DFT results

With r²SCAN+rVV10, we obtain for a surface Ga atom (bonded to 3 As, and to O of the adsorbate; 0.5 Å below the adsorbate-free surface's top heavy atom) beside intact adsorbed hexafluoroacetylacetone (enol) on In0.5Ga0.5As(110) (clean surface) (surface concentration Γ = 0.69 nm⁻²) (remark: the alloy is an ordered stand-in) a smallest bonded Ga–As distance of 2.45 Å, a longest Ga–As bond of 2.52 Å and a surface–adsorbate Ga–O bond length of 1.94 Å.